First-principles data

Formula, Symmetry, Case, Method, Result
monoclinic Ni3Sn4, No. 12, "Ni3Sn4-type structure, axes b < c < a, β = 105°, in shear on (001) along [010], other stresses relaxed", RPBE, shear stress based on instantaneous area at a shear strain γ of 17% 7.29 GPa; shear stress based on instantaneous area at a shear strain γ of 17.5% 7.29 GPa; shear stress based on instantaneous area at a shear strain γ of 17.9% 7.11 GPa; shear stress based on instantaneous area at a shear strain γ of 18.4% 3.42 GPa; shear stress based on instantaneous area at a shear strain γ of 19.2% 2.77 GPa; shear stress based on instantaneous area at a shear strain γ of 21% 1.89 GPa
orthorhombic Ag3Sn, No. 59, "D0a structure, axes b < c < a, in shear on (010) along [001], other stresses relaxed", r2SCAN, shear stress based on instantaneous area at a shear strain γ of 1.4% 0.43 GPa; shear stress based on instantaneous area at a shear strain γ of 3.5% 1.03 GPa; shear stress based on instantaneous area at a shear strain γ of 7% 1.82 GPa; shear stress based on instantaneous area at a shear strain γ of 8.8% 2.07 GPa; shear stress based on instantaneous area at a shear strain γ of 9.6% 2.16 GPa; shear stress based on instantaneous area at a shear strain γ of 10.5% 2.20 GPa
InP, No. 216, "ordered alloy with Sn substituting for 1 of 8 In atoms, neutral In7SnP8 cell of symmetry F-43m, in shear on (111) along [11-2], other stresses relaxed", PBEsol, shear stress based on instantaneous area at a shear strain γ of 42% 2.61 GPa
cubic Al2MgO4, No. 227, "spinel structure, in shear on (111) along [11-2], other stresses relaxed", PBEsol, shear stress based on instantaneous area at a shear strain γ of 1.4% 0.97 GPa; shear stress based on instantaneous area at a shear strain γ of 3.5% 2.31 GPa; shear stress based on instantaneous area at a shear strain γ of 7% 4.27 GPa; shear stress based on instantaneous area at a shear strain γ of 10.5% 5.85 GPa; shear stress based on instantaneous area at a shear strain γ of 14% 7.08 GPa; shear stress based on instantaneous area at a shear strain γ of 17.5% 8.01 GPa